First-principles data

GaAs:Sn (F-43m, [Sn] = 1.4×10²¹ cm⁻³, 6.25% of the Ga sublattice), periodic neutral impurities, r2SCAN lattice of the undoped host, spin-orbit coupling neglected
functional: LAK on r2SCAN geometries
remark: not checked against measurements
Fermi energy measured from the bottom of the conduction band for rigid filling of the undoped host bands with as many electrons: 0.701 eV
DOS at the Fermi level in the rigid-band approximation (undoped host, same electron density): 8.1e+21 per eV per cm³

Si3Ge (P-4m2) with P on 6.25% of the Ge sites (7.5×10²⁰ cm⁻³), ordered alloy, periodic array of neutral dopants, at the undoped r2SCAN lattice, no spin-orbit coupling
functional: DFT-r2SCAN
remark: not checked against measurements; the sampled k-points may miss some valleys
EF − EC: 0.406 eV

Zr-doped InGaZnO₄ (R3m, 25% of In sites substituted, 3.1×10²¹ cm⁻³), gallium and zinc occupying different crystal layers, neutral dopant superlattice, r2SCAN cell parameters of the undoped host, SOC excluded
functional: LAK on r2SCAN geometries
remark: not checked against measurements; the Fermi level is uncertain
EF − EC: 1.742 eV

P-4m2 Si₃Ge containing P_Ge substitutional defects at 1.9×10²⁰ cm⁻³ (1.56% of all Ge sites), ordered alloy, periodically repeated neutral dopants, lattice constants fixed at the undoped r2SCAN values, no SOC
functional: TASK on r2SCAN geometries
remark: not checked against measurements
Fermi energy measured from the bottom of the conduction band for rigid filling of the undoped host bands with as many electrons: 0.267 eV
DOS at the Fermi level in the rigid-band approximation (undoped host, same electron density): 1.8e+21 per eV per cm³